Within HSE06 on r²SCAN geometries, an O vacancy (charge +1; the missing O was bonded to 1 In, 1 Ga and 1 Zn; nearest metals In at 1.9 Å, Zn at 2.3 Å, Ga at 2.6 Å, In at 3.0 Å and In at 3.2 Å) in amorphous 2:3:1 indium-gallium-zinc oxide (remark: not checked against measurements; a learned potential made the glass; this form is never the stable one in HSE06) is found to have a standard deviation of the full EPR spectrum due to In, Ga and H hyperfine splittings of 720.9 mT, an RMS field spread σB of the whole In, Ga and H EPR hyperfine pattern about its center of gravity (largest single-nucleus contribution excluded) of 12.1 mT and a spin participation ratio (as a fraction of a cell of about 170 atoms) of 0.019.
An O vacancy (charge +1; the missing O was bonded to 1 In and 2 Ga; nearest metals Ga at 1.7 Å, In at 2.1 Å, Ga at 2.5 Å, In at 3.1 Å and Ga at 3.6 Å) in non-crystalline In-Ga oxide of metal composition In:Ga = 1:2 was studied in r²SCAN (remark: not checked against measurements; a learned potential made the glass; this form is never the stable one in HSE06), where its standard deviation of the full EPR spectrum due to In, Ga and H hyperfine splittings equals 153.0 mT, its RMS field spread σB of the whole In, Ga and H EPR hyperfine pattern about its center of gravity (largest single-nucleus contribution excluded) equals 56.9 mT and its spin participation ratio (as a fraction of a cell of about 180 atoms) equals 0.044.